Computed values

[DFT-HSE06] GeSn4SeTe4 (I4mm): computed band gap = 0.45 eV
[r2SCAN+SOC] TiZrGe (I4/mmm, No. 139): computed band gap = 0.00 eV
[mTASK] Hg2InAlBr4 (Cm): computed band gap = 2.41 eV
[mBEEF] PtAl4Sn (P4/mmm, No. 123): computed band gap = 0.00 eV
[DFT (LDA)] HfZrCo2Zn (Imm2, No. 44), uniaxial strain ε = +2.25% along [010]: computed band gap = 0.00 eV
[DFT-HSE06] Pt4SiGe (Imma): computed band gap = 0.00 eV
[DFT-PBEsol] D022 WNi3: computed band gap = 0.00 eV
[DFT-HSE06] Hf2ZrVN4 (P4mm, No. 99) (remark: not the ground state): computed band gap = 0.00 eV
[DFT-HSE06] MoPd3 (Pmmn, No. 59): computed band gap = 0.00 eV
[DFT-r2SCAN] Ge6Se2Te3S (C2, No. 5): computed band gap = 0.41 eV
[DFT (LDA)] AgZnInTe2Se (P1) (remark: doubtful: the result may owe much to the strain of another method's geometry): computed band gap = 0.00 eV
[r2SCAN+D3(BJ)-ATM] BaCaPdO4 (P2/m): computed band gap = 0.92 eV
[HISS] PNO2Br6 (C2/m, No. 12): computed band gap = 1.41 eV
[vdW-DF-cx] V2Al (Cmcm), +3% biaxial strain in the (010) plane, other dimensions held: computed band gap = 0.00 eV
[DFT-PBEsol] SiO2 (C2), -1.6% biaxial strain in the (010) plane: computed band gap = 5.74 eV [measured: unstrained SiO2 (phase not stated): band gap 9.0 eV (300 K)]
[GW (G0W0@HSE06)] K3Ta2PO9 (P-3m1): computed band gap = 4.28 eV
[PBEsol+DMFT] Hf2MoPd (P4/mmm): computed band gap = 0.00 eV
[DFT-r2SCAN] BaCo2F6 (P-31m, No. 162): computed band gap = 1.87 eV
[DFT-HSE06] cesium chloride (P63/mmc, No. 194): computed band gap = 6.09 eV [measured: CsCl (Pm-3m): band gap 8.3 eV]
[GW (G0W0@r2SCAN)] SnPb3F4Br4 (Cm, No. 8), uniaxial strain ε = -0.8% along [010]: computed band gap = 3.73 eV
[AM05] Sc3VN4 (Cmmm, No. 65): computed band gap = 0.00 eV
[HISS] YAlN2 (P2/m): computed band gap = 2.45 eV
[HSE06+D3(BJ)] HfSnTe4 (P3m1, No. 156): computed band gap = 0.00 eV
[r2SCAN+SOC] ScNi4Au (F-43m, No. 216), uniaxial ε_[111] = +3.6%, ε_⊥ = 0: computed band gap = 0.00 eV